Computed values

A sheet of BiSbTe3 (P2/m) (2 layers) was studied in HSE06@PBE, where its electron affinity χ equals 4.15 eV.

Within GGA-PBE, Ge3Sn2SiN8 (Pm) is found to have an electron effective mass of 0.21 mₑ.